According to DFT-PBEsol, Ga2Al2PAs3 (Cm) (+1% uniaxial strain along [100]) has a conduction-band effective mass of 0.08 mₑ.